Computed values

RuTiSr4O8 (space group Cmmm)
functional: r2SCAN shifted to the HSE06 gap
n (E ∥ a, λ = 589 nm): 2.21
refractive index n_b at 589 nm: 2.24
index of refraction along c at a wavelength of 589 nm: 2.21

Ir2Zn3Ga (space group C2/c)
functional: DFT-r2SCAN
imaginary part of the interband dielectric function at 3 eV: 8.0
imaginary part of the interband dielectric function at 5 eV: 10